Pd4Co3 (space group C2/m, #12) | DFT (LDA) | lattice constant a: 11.14 Å | lattice constant b: 2.639 Å | lattice constant c: 6.396 Å | density: 11.33 g/cm³ | mean distance to the nearest neighbour: 2.498 Å | β of the conventional cell: 110.1 °
CrWSe4 (space group P-6m2, #187) | rev-vdW-DF2 | lattice constant a: 3.254 Å | lattice constant c: 12.91 Å
Al7P2As2Sb3 (space group R3m, #160), P-site Si (site 2 of 2), dopant: Si, 16.7% | DFT-PBEsol | lattice constant a: 4.115 Å | lattice constant c: 71.18 Å | mean distance from the doped site to its 4 nearest neighbours: 2.458 Å | change in volume per atom: 0.262 %
Zn2Mg3O5 (space group C2/m, #12) | DFT-PBEsol | lattice constant a: 9.913 Å | lattice constant b: 3.000 Å | lattice constant c: 7.335 Å | density: 4.963 g/cm³ | mean distance to the nearest neighbour: 2.106 Å | β of the conventional cell: 119.5 °
AlScAs2 (space group R-3m, #166), As-site S, dopant: S, 7.14% | DFT-PBE | lattice constant a: 3.794 Å | lattice constant c: 18.89 Å | mean distance from the doped site to its 6 nearest neighbours: 2.737 Å | change in volume per atom: -0.376 %
PtHfS2Se2 (space group Imm2, #44) | DFT-PBE | lattice constant a: 7.405 Å | lattice constant b: 7.537 Å | lattice constant c: 9.939 Å
zinc-blende SnGe, Sn-site Al, 1 out of 16 | DFT-PBEsol | lattice constant a: 6.093 Å | mean distance from the doped site to its 4 nearest neighbours: 2.499 Å | change in volume per atom: -1.363 %
PtCo2Fe3 (space group P4/mmm, #123) | DFT-PBEsol | lattice constant a: 3.768 Å | lattice constant c: 9.970 Å